Simulation summary

Compound & Space group & Method & Result \\
\hline
monoclinic Bi$_2$O$_2$(SO$_4$) & C2/c, monoclinic & HSE & calculated least direct gap 4.33 eV \\
GaGeSe & R-3m & HSE06+D3 & calculated band gap 1.00 eV \\